ωB97M-V//ωB97X-D3(BJ) gives the gas-phase dissociation SnMe3(OPh)⁻ → SnMe2(OPh) + CH3⁻ (remark: not checked against measurements) an E_diss at 0 K of 3.02 eV.
r²SCAN+rVV10 gives HfCp(NMe2)3 adsorbed on bare α-quartz SiO2(0001), closed by siloxane bridges (intact molecule, surface coverage 0.70 nm^-2) a shortest nonbonded H···O distance between adsorbate H and surface O of 2.49 Å, a largest change in d(Hf–C) from the free to the adsorbed molecule of -0.041 Å and a largest change in d(Hf–N) from the free to the adsorbed molecule of 0.021 Å.
transition-state theory on rev-vdW-DF2//r²SCAN+rVV10 predicts that the reaction MoCp2H2 → MoH(C5H5)2* + H* (MoCp2H2 = bis(cyclopentadienyl)dihydridomolybdenum) at a full inhibitor layer of aniline (bound by aniline → C6H6N* + ½ H2; 2.6 per nm²) on bare Mo(110) (1.54 nm² cell, gas at 10 Pa) (remark: not checked against measurements; a spectator ligand has slipped on or left its metal; assumes that the H is carried off; from a constrained structure, not a true saddle; the inhibitors move aside, over an unknown barrier; with estimated vibrations) has a log10 of the site-normalized net reaction rate in s⁻¹ at 150 °C, with competing channels neglected of -30.5, a log10 of the site-normalized net reaction rate in s⁻¹ at 250 °C, with competing channels neglected of -25.0 and a log10 of the site-normalized net reaction rate in s⁻¹ at 350 °C, with competing channels neglected of -21.2.
r2SCAN gives an O atom (bonded to 2 In, 1 Ga and 1 Zn; 3.92 Å from the defect) at interstitial H (charge -1; as a hydroxyl; nearest metals Zn at 2.4 Å, In at 2.6 Å, Zn at 2.6 Å, In at 2.7 Å and Zn at 2.9 Å) in a-In–Ga–Zn–O with cation ratio In:Ga:Zn = 5:1:3 (remark: such values missed their lab check; a learned potential made the glass; it may ionize in a larger cell; metals trap two of the electrons, and in HSE06 such forms are almost never as stable as charge +1; includes a lasting rearrangement of the glass) a NQCC C_Q for ¹⁷O of -1.84 MHz and an electric field gradient asymmetry parameter of 0.52.
PBE0-D3(BJ)//ωB97X-D3(BJ) predicts that H + PtCl2(CO)2 → HCl + PtCl(CO)2 (abstraction, gas phase) (remark: the same calculation in ωB97M-V missed its lab check on transition metals' reaction enthalpies; strong spin-orbit coupling is left out) has a ΔH_rxn at 298 K of -102.6 kJ mol⁻¹.
r²SCAN + T-matrix and Boltzmann transport predicts that potassium replacing silicon in zincblende SiC (q = +1, S = 2/2, without phonon–carrier scattering, n_def = 1×10²⁰ cm⁻³) (remark: this method missed its lab check on dopants that give free carriers; leaves out scattering by the defect's spin or reorientation) has an average phonon-defect relaxation rate 1/τ at 2 THz, mass mismatch only of 0.011 ns⁻¹, an average phonon-defect relaxation rate 1/τ at 3 THz, mass mismatch only of 0.059 ns⁻¹, an average phonon-defect relaxation rate 1/τ at 4 THz, mass mismatch only of 0.22 ns⁻¹, an average phonon-defect relaxation rate 1/τ at 6 THz, mass mismatch only of 1.9 ns⁻¹, an average phonon-defect relaxation rate 1/τ at 8 THz, mass mismatch only of 14 ns⁻¹ and an average phonon-defect relaxation rate 1/τ at 12 THz, mass mismatch only of 18 ns⁻¹.
HSE06 on r²SCAN+rVV10 geometries gives AlN, layered hexagonal, buckling suppressed by constraint, Sc dopant on 50% of cation sites (in-plane lattice fixed to that of wurtzite (0001) at -3% biaxial strain, one Al24Sc24N48 special quasirandom structure) (remark: not checked against measurements) a valence band maximum relative to that of the wurtzite film, aligned at the anions of 1.53 eV and a CBM relative to the wurtzite film's CBM (anion-aligned) of -0.97 eV.
TASK predicts that N vacancy close to the GaN(0001)/Al2O3 interface (GaN side of interface 2, the N-face (000-1) of GaN facing Al2O3, 3.5 Å in, 4 Ga neighbours) (remark: one site in one model; not converged with the cell's size; the same calculation in HSE06 missed its lab check) has a +3/+1 CTL relative to the GaN VBM of 0.12 eV.
ωB97X-D3(BJ) gives gaseous Zr(OMe)4(NH3)⁺ (doublet, cation of: amminetetramethoxozirconium) a vibrational zero-point energy of 5.523 eV.
rev-vdW-DF2//r²SCAN+rVV10 predicts that the removal of one surface atom as CuBr(g) on clean Cu(110) surface after uptake of 8.4 Br atoms/nm² (in-plane supercell area: 0.72 nm2) (remark: not checked against measurements; an upper bound) has an energy required for removal at the least strongly held site found, any ligands being taken from the surface of 2.94 eV.
r2SCAN predicts that an O atom (bonded to 1 In and 3 Zn; 2.91 Å from the defect) at interstitial H (charge +1; as a hydroxyl; nearest metals Zn at 2.2 Å, In at 2.5 Å, In at 2.5 Å, Zn at 2.7 Å and In at 2.8 Å) in amorphous indium zinc oxide with an atomic In:Zn ratio of 5:1 (remark: not checked against measurements; a learned potential made the glass; without the cell's charged background, about 0.2 eV higher per unit of positive charge; with the core hole its sign may differ) has an initial-state O 1s core-level binding energy shift relative to the O average in the defect-free film of -0.04 eV and an initial-state chemical shift of the O 1s XPS binding energy from the same atom's defect-free value of 0.24 eV.
HSE06 predicts that an oxygen-site vacancy in corundum (Al2O3) (net spin moment: 0 μB for charge 0, 1 μB for charge -1) (remark: one charge is never the lowest (negative U)) has a (1−/0) defect level above the top of the valence band of 7.90 eV and a (1−/0) defect level below the bottom of the conduction band of 0.21 eV.
harmonic transition-state theory on rev-vdW-DF2 predicts that the reaction Ti(N(CH3)2)(NH3)* → Ti(HN(CH3)2)(NH2)* on N/Ti-terminated TiN(100) (remark: this method missed its lab check on barriers) has a log10(kf/s⁻¹) at 200 °C of 2.3, a log10(kf/s⁻¹) at 300 °C of 4.3, a log10(kf/s⁻¹) at 400 °C of 5.6 and a log10 of the reverse rate constant in s⁻¹ at 300 °C of 3.8.
B2GP-PLYP-D3(BJ)//ωB97X-D3(BJ) gives the gas-phase dipolar dissociation e⁻ + W(CO)4(N2) → W(CO)3(N2)⁻ + CO⁺ + e⁻ (remark: not checked against measurements) an Eth (thermochemical, 0 K) of 14.29 eV.
PBEsol on r²SCAN geometries gives an additional magnesium atom in an amorphous SiBCN matrix containing 8% hydrogen (in charge state +2, EF = (E_VBM + E_CBM)/2, averaged over the most favourable site per cell) (remark: not checked against measurements; the glass is a bond-switching model; the guest binds to a flaw of the glass in some cells; the glass settled further in some cells) a solution energy referenced to bulk Mg of -0.97 eV and an E_sol (ref. free Mg atom) of -2.69 eV.
ωB97M-V//ωB97X-D3(BJ) predicts that the gas-phase dissociation Cu(acac)(CO)⁺ → Cu(acac)⁺ + CO (acac: acetylacetonato) (remark: not checked against measurements; the double hybrid and the other functionals disagree) has an E_diss at 0 K of 1.28 eV.